| formula | case | theory | remark | result |
|---|---|---|---|---|
| a-InGaZnO (In:Ga:Zn = 5:1:6) | O atom (neighbours Zn at 1.91 Å (which has 4 O), In at 2.06 Å (5 O), In at 2.16 Å (6 O)), defect-free, melt-quenched sample 7, broadened by 1 eV, energy scale aligned to the experimental peak of ZnO | r²SCAN with half a core hole | such values missed their lab check; a learned potential made the glass | E_onset (O K-edge, σ = 0.25 Mb) 531.47 eV; absorption-weighted mean photon energy ⟨E⟩ at the O K edge from 528 to 548 eV 538.28 eV; oxygen K-edge absorption peak energy (1st of 3 peaks) 534.1 eV; O K-edge NEXAFS peak energy (2nd peak out of 3) 536.9 eV; photon energy at the 3rd of 3 O K-edge absorption maxima 539.0 eV |
| amorphous phase of LaAlO3 | one H2 molecule, at one cell's bottleneck, in a ring of 2 Al, 2 La and 4 O atoms, centred 1.79 Å from the nearest atom of the undisturbed glass, closest contact H to O 1.81 Å, at the transition state | r²SCAN+rVV10 | a learned potential made the glass; for the intact gas, which may also react with the glass | rigid-host harmonic ω_max of the guest 4200 1/cm; 2nd highest harmonic normal-mode frequency of the gas species with the glass network fixed 930 1/cm; 3rd largest harmonic wavenumber of the guest species with the host immobilized 820 1/cm; 4th highest harmonic frequency of the guest (host atoms fixed) 760 1/cm; 5th highest harmonic frequency of the guest (host atoms fixed) 530 1/cm |